First-principles data

Within DFT-r2SCAN, Ge2NiRhY (P4/nmm) is found to have a bare plasma frequency ωpl of 4.03 eV, a Fermi velocity vF (rms) of 5.56 ×10⁵ m/s, a ρλ of 17.4 ×10⁻¹⁶ Ω m², a ħω_p,min of 2.46 eV, an ωp,max of 4.61 eV and a product of bulk resistivity and mean free path (ρ0λ) along the optimal axis of 13.3 ×10⁻¹⁶ Ω m². Within DFT-r2SCAN, AgCo6P4 (P-6m2) is found to have a bare plasma frequency ωpl of 2.02 eV, a Fermi velocity vF (rms) of 2.98 ×10⁵ m/s, a ρλ of 40.8 ×10⁻¹⁶ Ω m², a ħω_p,min of 1.92 eV, an ωp,max of 2.21 eV and a product of bulk resistivity and mean free path (ρ0λ) along the optimal axis of 31.2 ×10⁻¹⁶ Ω m². AuRhTa6 (Pm-3) was studied in DFT-r2SCAN, where its bare plasma frequency ωpl equals 3.18 eV, its Fermi velocity vF (rms) equals 3.01 ×10⁵ m/s and its ρλ equals 17.1 ×10⁻¹⁶ Ω m². CaLa6Zn5 (Cmmm) was studied in DFT-r2SCAN, where its bare plasma frequency ωpl equals 2.26 eV, its Fermi velocity vF (rms) equals 2.61 ×10⁵ m/s, its ρλ equals 27.3 ×10⁻¹⁶ Ω m², its ħω_p,min equals 2.09 eV, its ωp,max equals 2.42 eV and its product of bulk resistivity and mean free path (ρ0λ) along the optimal axis equals 24.9 ×10⁻¹⁶ Ω m².